Simulation summary

1. gaseous B(AsH3), name: (arsine)boron: ωB97X-D3(BJ) B-As distance 2.280 Å